Relaxed structures from a DFT study of these cases:
- the reaction In* + PEt3(g) → In(PEt3)* at a top In atom (originally bonded to 6 F) on InF3(01-12)
- the reaction In(PEt3)* + 3 F* → In vacancy + InF3(PEt3)(g) at a top In atom (originally bonded to 6 F) on InF3(01-12)
- the reaction In* + 3 F* → In vacancy + InF3(g) at a top In atom (originally bonded to 6 F) on InF3(01-12)
- the reaction In* + 3 F* + PEt3(g) → In vacancy + InF3(PEt3)(g) at a top In atom (originally bonded to 6 F) on InF3(01-12)
- the vacancy left by removing a top In atom (originally bonded to 6 F) and 3 F on InF3(01-12)
- the etch reaction InF3(s) + PEt3(g) → InF3(PEt3)(g) of bulk InF3 (R-3c)
- a top In atom (originally bonded to 6 F) carrying 1 PEt3 on InF3(01-12)

They can include metastable forms and reference structures, such as a clean host or a free molecule. Learned potentials proposed many of the starting structures, and made any amorphous part.

A slab (C6F72H15In24P), relaxed in r2SCAN+rVV10 with the first 24 atoms held:
118
Lattice="11.4597 0 0 5.7299 10.2496 0 0 0 30" pbc="T T F"
F 4.925 1.24 6.003
F 10.655 1.24 6.003
F 7.801 6.435 6
F 13.531 6.436 6
F 10.554 8.828 6.565
F 16.284 8.828 6.565
F 7.689 9.105 6.56
F 13.419 9.105 6.56
F 5.389 3.709 6.727
F 11.118 3.709 6.727
F 2.524 3.971 6.723
F 8.254 3.971 6.723
In 0.406 0.037 7.272
In 6.136 0.037 7.272
F 1.966 1.437 7.312
F 7.696 1.437 7.312
In 3.796 2.465 7.317
In 9.526 2.465 7.317
In 6.662 5.218 7.319
In 12.392 5.218 7.319
F 4.825 6.239 7.313
F 10.555 6.239 7.314
In 9 7.645 7.278
In 14.73 7.645 7.277
F 4.715 0.987 8.48
F 10.484 1.025 8.494
F 7.553 6.723 8.461
F 13.28 6.724 8.459
F 9.631 8.354 9.135
F 15.355 8.38 9.12
F 12.48 9.567 9.122
F 3.721 3.354 9.188
F 9.445 3.358 9.185
F 6.608 4.311 9.186
F 12.362 4.287 9.179
F 6.766 9.619 9.156
F 5.847 6.78 10.525
F 11.596 6.755 10.535
F 2.997 0.876 10.617
F 8.733 0.86 10.582
F 5.982 1.763 10.65
F 8.788 5.923 10.621
F 14.526 5.903 10.585
F 11.694 1.741 10.797
In 4.116 2.555 11.071
In 9.817 2.556 11.074
In 6.94 5.116 11.091
In 12.69 5.081 11.087
In 9.821 7.639 11.104
In 15.513 7.649 11.08
In 12.663 10.233 11.096
In 6.961 10.217 11.174
F 10.825 4.3 11.543
F 13.655 8.461 11.483
F 8.048 3.462 11.643
F 5.105 4.293 11.587
F 7.997 8.479 11.586
F 16.606 9.328 11.587
F 10.86 9.36 11.608
F 2.348 3.441 11.689
F 4.358 1.765 12.983
F 9.876 1.851 13.042
F 13.036 5.844 13.001
F 7.228 5.91 13.005
F 4.37 6.819 12.974
F 10.166 6.898 13.024
F 7.117 0.664 13.06
F 1.423 0.497 13.196
F 12.007 3.424 13.678
F 6.41 3.451 13.718
F 14.919 9.206 13.708
F 9.096 9.129 14.206
F 12.137 8.553 14.63
F 3.477 3.985 14.737
In 4.948 2.481 14.832
In 13.043 4.832 14.817
In 10.507 2.598 14.867
F 9.076 4.079 14.935
In 7.193 5.011 14.872
In 15.73 7.658 14.864
F 6.107 8.61 14.917
In 13.464 10.126 14.883
In 10.264 7.592 14.98
In 7.568 10.131 15.166
F 11.374 5.914 15.407
F 11.523 0.97 15.533
F 3.261 1.468 15.476
F 5.511 6.105 15.466
F 14.183 6.411 15.534
F 8.411 6.566 15.48
F 6.077 0.915 15.627
F 8.861 1.474 15.593
F 11.979 3.541 16.167
F 6.131 3.67 16.173
F 14.672 8.945 16.195
F 10.1 8.422 16.778
H 6.878 7.322 17.047
H 10.511 0.072 17.538
H 3.309 2.601 17.488
H 4.423 0.225 17.619
P 7.811 10.118 17.761
H 12.302 1.893 17.931
C 6.661 7.554 18.087
H 5.648 7.954 18.143
C 3.669 0.609 18.305
C 3.698 2.133 18.393
C 10.844 0.401 18.522
C 0.804 0.957 18.495
H 4.726 2.472 18.527
H 8.703 8.088 18.542
H 6.681 6.619 18.65
C 7.704 8.521 18.636
H 10.154 1.176 18.859
H 3.111 2.508 19.232
H 16.486 9.812 19.213
H 3.88 0.166 19.285
H 1.147 1.179 19.512
H 7.527 8.759 19.691

A slab (C6F72H15In24P), relaxed in r2SCAN+rVV10 with the first 24 atoms held:
118
Lattice="11.4597 0 0 5.7299 10.2496 0 0 0 30" pbc="T T F"
F 4.925 1.24 6.003
F 10.655 1.24 6.003
F 7.801 6.435 6
F 13.531 6.436 6
F 10.554 8.828 6.565
F 16.284 8.828 6.565
F 7.689 9.105 6.56
F 13.419 9.105 6.56
F 5.389 3.709 6.727
F 11.118 3.709 6.727
F 2.524 3.971 6.723
F 8.254 3.971 6.723
In 0.406 0.037 7.272
In 6.136 0.037 7.272
F 1.966 1.437 7.312
F 7.696 1.437 7.312
In 3.796 2.465 7.317
In 9.526 2.465 7.317
In 6.662 5.218 7.319
In 12.392 5.218 7.319
F 4.825 6.239 7.313
F 10.555 6.239 7.314
In 9 7.645 7.278
In 14.73 7.645 7.277
F 4.715 0.985 8.479
F 10.484 1.024 8.494
F 7.553 6.724 8.46
F 13.279 6.726 8.459
F 9.625 8.355 9.138
F 15.358 8.383 9.118
F 12.481 9.569 9.122
F 3.722 3.349 9.192
F 9.443 3.355 9.187
F 6.605 4.316 9.189
F 12.36 4.287 9.178
F 6.767 9.611 9.152
F 5.848 6.783 10.53
F 11.59 6.757 10.535
F 2.996 0.877 10.61
F 8.733 0.861 10.586
F 8.781 5.927 10.624
F 14.526 5.903 10.581
F 5.975 1.763 10.656
F 11.689 1.741 10.794
In 4.111 2.555 11.081
In 9.813 2.559 11.079
In 6.936 5.116 11.099
In 12.688 5.084 11.083
In 9.816 7.641 11.106
In 15.511 7.651 11.076
In 12.661 10.234 11.097
In 6.959 10.218 11.163
F 10.823 4.304 11.541
F 13.65 8.458 11.473
F 8.043 3.461 11.645
F 5.102 4.292 11.596
F 7.999 8.489 11.602
F 16.608 9.33 11.586
F 10.858 9.361 11.606
F 2.34 3.441 11.687
F 4.34 1.766 12.999
F 9.874 1.862 13.05
F 13.026 5.849 12.995
F 7.233 5.91 13.013
F 4.362 6.821 12.967
F 10.141 6.905 13.032
F 7.111 0.671 13.057
F 1.45 0.521 13.177
F 12.005 3.42 13.678
F 6.411 3.456 13.736
F 14.904 9.216 13.692
F 9.165 9.178 14.238
F 12.144 8.552 14.627
F 3.49 4.017 14.68
In 4.931 2.497 14.843
In 13.049 4.829 14.809
In 15.724 7.675 14.848
F 6.112 8.62 14.848
In 10.505 2.605 14.878
In 7.191 5.024 14.887
In 13.459 10.135 14.881
F 9.076 4.095 14.956
In 10.272 7.586 14.989
In 7.573 10.146 15.133
F 11.366 5.892 15.385
F 11.519 0.961 15.526
F 3.227 1.537 15.545
F 5.506 6.123 15.459
F 14.179 6.421 15.522
F 8.39 6.598 15.515
F 6.06 0.918 15.617
F 8.85 1.489 15.59
F 11.986 3.538 16.166
F 6.113 3.688 16.185
F 14.683 8.963 16.186
F 10.205 8.339 16.825
H 6.192 7.507 17.121
H 4.421 0.315 17.434
P 7.866 9.949 17.694
H 12.391 1.735 17.89
H 11.324 0.365 18.031
H 8.477 7.703 18.093
C 6.305 7.685 18.189
C 3.719 0.439 18.255
C 0.818 0.765 18.384
H 3.518 1.509 18.365
H 5.473 8.304 18.53
C 7.661 8.317 18.476
H 6.228 6.718 18.688
H 10.301 9.041 19.362
C 10.041 10.087 19.524
H 7.819 8.449 19.55
H 5.229 0.37 19.778
C 0.834 0.914 19.901
H 11.472 1.558 20.219
H 1.762 1.368 20.251
H 6.444 10.204 20.407
H 9.369 10.154 20.381

A slab (C6F72H15In24P), relaxed in r2SCAN+rVV10 with the first 24 atoms held:
118
Lattice="11.4597 0 0 5.7299 10.2496 0 0 0 30" pbc="T T F"
F 4.925 1.24 6.003
F 10.655 1.24 6.003
F 7.801 6.435 6
F 13.531 6.436 6
F 10.554 8.828 6.565
F 16.284 8.828 6.565
F 7.689 9.105 6.56
F 13.419 9.105 6.56
F 5.389 3.709 6.727
F 11.118 3.709 6.727
F 2.524 3.971 6.723
F 8.254 3.971 6.723
In 0.406 0.037 7.272
In 6.136 0.037 7.272
F 1.966 1.437 7.312
F 7.696 1.437 7.312
In 3.796 2.465 7.317
In 9.526 2.465 7.317
In 6.662 5.218 7.319
In 12.392 5.218 7.319
F 4.825 6.239 7.313
F 10.555 6.239 7.314
In 9 7.645 7.278
In 14.73 7.645 7.277
F 4.719 0.985 8.479
F 10.486 1.03 8.495
F 7.553 6.724 8.46
F 13.281 6.723 8.459
F 9.625 8.365 9.131
F 15.355 8.383 9.119
F 12.478 9.562 9.122
F 3.717 3.334 9.2
F 9.438 3.363 9.182
F 6.608 4.306 9.184
F 12.36 4.28 9.173
F 6.765 9.629 9.163
F 5.845 6.775 10.515
F 11.587 6.755 10.519
F 3 0.867 10.635
F 8.725 0.863 10.566
F 8.78 5.924 10.618
F 14.524 5.901 10.58
F 5.968 1.757 10.675
F 11.692 1.741 10.803
In 4.107 2.551 11.099
In 9.811 2.555 11.065
In 6.935 5.11 11.09
In 12.683 5.084 11.075
In 9.813 7.642 11.091
In 15.514 7.644 11.075
In 12.663 10.227 11.095
In 6.959 10.22 11.189
F 10.817 4.303 11.529
F 13.657 8.456 11.48
F 5.098 4.293 11.586
F 7.992 8.479 11.592
F 16.607 9.324 11.59
F 10.86 9.354 11.61
F 2.338 3.446 11.692
F 8.044 3.459 11.65
F 4.307 1.77 13.031
F 9.874 1.836 13.026
F 7.208 5.903 13.003
F 13.028 5.856 12.983
F 4.38 6.813 12.967
F 10.153 6.9 13.008
F 7.128 0.663 13.053
F 1.437 0.503 13.215
F 6.368 3.449 13.734
F 12 3.427 13.655
F 14.932 9.206 13.699
F 9.108 9.169 14.214
F 12.15 8.55 14.596
In 10.499 2.599 14.844
F 3.446 3.957 14.753
In 13.032 4.841 14.796
In 4.929 2.47 14.879
F 9.062 4.075 14.905
In 7.18 5.006 14.872
In 4.286 7.66 14.852
F 6.128 8.605 14.94
In 13.474 10.12 14.876
In 10.267 7.602 14.954
In 7.586 10.145 15.193
F 11.371 5.924 15.386
F 11.507 0.962 15.513
F 5.512 6.111 15.488
F 14.187 6.415 15.505
F 8.41 6.568 15.45
F 6.09 0.905 15.617
F 3.283 1.456 15.65
F 8.861 1.477 15.584
F 11.948 3.56 16.136
F 6.124 3.674 16.19
F 14.694 8.946 16.19
F 10.129 8.421 16.747
H 7.159 7.166 17.248
H 4.654 0.474 17.65
H 5.305 8.938 17.663
H 1.49 2.178 17.788
P 7.404 10.036 17.794
H 11.4 1.398 17.897
C 6.706 7.358 18.221
C 0.951 1.388 18.311
C 6.177 8.787 18.307
H 5.896 6.642 18.364
C 4.224 0.582 18.644
H 9.248 8.798 18.636
H 3.855 1.603 18.759
C 8.859 9.79 18.856
H 7.463 7.171 18.983
H 5.861 9.029 19.327
H 5.022 0.43 19.372
C 0.927 1.636 19.816
H 8.481 9.802 19.884
H 11.875 2.578 20.018
H 1.932 1.711 20.232
H 11.854 0.851 20.355

A slab (C6F72H15In24P), relaxed in r2SCAN+rVV10 with the first 24 atoms held:
118
Lattice="11.4597 0 0 5.7299 10.2496 0 0 0 30" pbc="T T F"
F 4.925 1.24 6.003
F 10.655 1.24 6.003
F 7.801 6.435 6
F 13.531 6.436 6
F 10.554 8.828 6.565
F 16.284 8.828 6.565
F 7.689 9.105 6.56
F 13.419 9.105 6.56
F 5.389 3.709 6.727
F 11.118 3.709 6.727
F 2.524 3.971 6.723
F 8.254 3.971 6.723
In 0.406 0.037 7.272
In 6.136 0.037 7.272
F 1.966 1.437 7.312
F 7.696 1.437 7.312
In 3.796 2.465 7.317
In 9.526 2.465 7.317
In 6.662 5.218 7.319
In 12.392 5.218 7.319
F 4.825 6.239 7.313
F 10.555 6.239 7.314
In 9 7.645 7.278
In 14.73 7.645 7.277
F 4.719 0.986 8.48
F 10.485 1.03 8.495
F 7.555 6.721 8.461
F 13.282 6.723 8.459
F 9.626 8.364 9.131
F 15.353 8.385 9.118
F 12.476 9.562 9.122
F 3.716 3.334 9.2
F 9.436 3.362 9.183
F 6.608 4.304 9.183
F 12.359 4.283 9.175
F 6.765 9.63 9.163
F 5.839 6.771 10.508
F 11.586 6.756 10.518
F 3.001 0.867 10.635
F 8.723 0.862 10.568
F 8.78 5.922 10.62
F 14.52 5.901 10.583
F 5.965 1.756 10.677
F 11.689 1.741 10.803
In 4.104 2.552 11.1
In 9.808 2.555 11.066
In 6.933 5.11 11.087
In 12.68 5.085 11.079
In 9.812 7.641 11.091
In 15.513 7.644 11.073
In 12.661 10.227 11.095
In 6.958 10.22 11.19
F 10.813 4.303 11.527
F 13.656 8.456 11.48
F 5.096 4.294 11.584
F 7.986 8.473 11.581
F 16.607 9.322 11.591
F 10.859 9.353 11.614
F 2.334 3.447 11.694
F 8.041 3.459 11.651
F 4.302 1.777 13.034
F 9.872 1.839 13.028
F 7.202 5.904 12.999
F 13.023 5.864 12.987
F 4.378 6.813 12.966
F 10.165 6.898 13.008
F 7.126 0.661 13.054
F 1.439 0.509 13.21
F 11.994 3.447 13.659
F 6.362 3.452 13.734
F 14.928 9.209 13.697
F 9.1 9.168 14.173
F 12.148 8.562 14.623
In 10.501 2.603 14.844
F 3.43 3.955 14.775
In 13.023 4.858 14.805
In 4.29 7.666 14.847
In 4.923 2.476 14.883
F 9.059 4.076 14.903
In 7.177 5.009 14.87
In 10.26 7.617 14.949
F 6.131 8.609 14.923
In 13.48 10.129 14.878
In 7.596 10.138 15.188
F 11.381 5.96 15.421
F 8.415 6.567 15.433
F 11.525 0.973 15.499
F 5.518 6.123 15.495
F 14.194 6.423 15.506
F 6.099 0.919 15.619
F 3.289 1.446 15.648
F 8.87 1.48 15.595
F 11.936 3.577 16.14
F 6.118 3.683 16.191
F 14.705 8.954 16.189
F 10.032 8.482 16.714
H 7.29 7.127 17.271
H 4.643 0.528 17.656
H 5.351 8.817 17.653
H 1.334 2.147 17.762
P 7.392 10.017 17.787
H 11.297 1.272 17.898
C 6.817 7.307 18.235
C 0.852 1.329 18.3
C 6.225 8.711 18.303
H 6.036 6.559 18.377
C 4.184 0.664 18.634
H 3.779 1.677 18.694
H 9.268 8.86 18.671
C 8.849 9.846 18.863
H 7.572 7.16 19.008
H 5.891 8.949 19.318
H 4.966 0.573 19.389
C 12.29 1.594 19.802
H 8.463 9.872 19.888
H 11.712 2.497 20.001
H 1.832 1.748 20.202
H 11.825 0.778 20.359
